Calculated properties

Au5Cu, (100) surface slab, thickness ≈ 10 Å, Li substituted for the outermost Au by HSE -> calculated band gap 0.00 eV
Sn2Ge3C (space group Cm, no. 8), gallium-for-germanium substitution (Ga_Ge) (next to 1 Ge and 3 Sn), 1 out of 18 by r²SCAN+SOC -> density of states within about 0.4 eV of the Fermi level 0.089 states/eV per atom
TiVCrMn(110) surface (space group P4mm, no. 99), 4.1 Å thick by r²SCAN (remark: doubtful: the cells may be in different spin or electronic states, so their differences needn't come from the stated change) -> surface energy 2.82 J/m2
diaspore-type HGaO2(010) surface, 7.4 Å thick by HSE12 -> electron affinity 3.16 eV
RuNi6Zn (space group P4/mmm) by r²SCAN -> density of states within about 0.4 eV of the Fermi level 1.326 states/eV per atom
SrMgZn, (001) surface slab, about 8 Å thick, orientation given in the ordered crystal's axes, with calcium in place of the outermost strontium by GGA-PBEsol (remark: doubtful) -> work function 2.57 eV
BaAgBiSe3(010) surface (space group P21/m, no. 11), 6.4 Å thick by HSE -> mean distance to the nearest neighbour 2.734 Å, distance between the film's outermost nuclei 5.184 Å, shortest distance between two atoms 2.579 Å
W3MoS3Se5 (space group P3m1, no. 156), neutral sulfur vacancy (V_S) (site 3 of 3), 36-atom supercell, elemental reference states by optB88-vdW (remark: doubtful: it includes the strain energy of another functional's geometry) -> formation energy 3.67 eV
CuAl5, (110) surface slab, t_film ≈ 9 Å, surface ∥ parent {111}_cubic by HSEsol -> calculated band gap 0.00 eV
La3Pd2CuIn3(10-10) surface (space group P-62m, no. 189), 19.7 Å thick by HSE -> calculated band gap 0.00 eV
Rb2K2BeAs2, (11-20) film, about 8 Å thick (on the ordered crystal's own axes), with Zn for the outermost Be by GGA-PBEsol -> ionization energy 2.81 eV
Cd4HgS2Se3 (space group P1, no. 1), neutral selenium antisite on the sulfur site (Se_S) (next to 4 Cd), 30-atom supercell, elemental reference states by r²SCAN+D4+SOC (remark: doubtful: it includes the strain energy of another functional's geometry) -> formation energy 0.18 eV
RbBa2TaO5 (space group Immm), (100) surface, 8.1 Å film by HSE -> surface energy 0.58 J/m2
thortveitite (scandium disilicate), lithium-for-scandium substitution (Li_Sc), 1 out of 8 by r²SCAN+rVV10 -> calculated widest gap near the Fermi level 4.204 eV, calculated gap between filled and empty levels 0.538 eV
YMnFeSi2 (space group I-4m2, no. 119) by GGA-PBEsol -> formation energy -0.72 eV/atom
VNi14Ge (space group P4/mmm, no. 123), neutral germanium antisite on the nickel site (Ge_Ni) (site 4 of 5), 32-atom simulation cell by r²SCAN+rVV10 (remark: doubtful) -> density of states within about 0.4 eV of the Fermi level 0.936 states/eV per atom, spin polarisation near the Fermi level -55.27 %, net spin moment of the cell 10.13 μB, largest spin moment on one atom 0.897 μB
PdAuSn8 (space group P2/c, no. 13) by PET-OMAD-S (machine-learned potential) -> volume 24.1 Å³/atom
Mg2AgAlS4 (space group I-42m) by HSE -> calculated widest gap near the Fermi level 3.523 eV, calculated gap between filled and empty levels 3.523 eV
RbYIn2I6 (space group R3, no. 146), neutral indium vacancy (V_In) (site 2 of 2), 30-atom simulation cell by r²SCAN -> mean outward shift of the defect site's first shell of neighbours 0.078 Å, largest shift of a host atom 2.538 Å
MnPdO4 (space group P21/c, no. 14) by r²SCAN+rVV10 -> calculated widest gap near the Fermi level 0.448 eV, calculated gap between filled and empty levels 0.448 eV
Pb2FeBiO6 (space group C2/m, no. 12) by GGA-PBEsol (remark: not the ground state) -> lowest optical phonon at the zone centre (negative if imaginary) 14.30 cm⁻¹
Ag3SiTe4 (space group I-42m, no. 121), aluminum-for-silicon substitution (Al_Si), 1 out of 5 by vdW-DF2 -> density of states within about 0.4 eV of the Fermi level 0.518 states/eV per atom
K2OsO2Cl4(101) surface (space group I4/mmm, no. 139), 10.8 Å thick by HISS -> calculated smallest direct gap 4.181 eV
CaY2Se4 (space group Imma, no. 74) by PET-OMAD-S (machine-learned potential) -> formation energy -1.94 eV/atom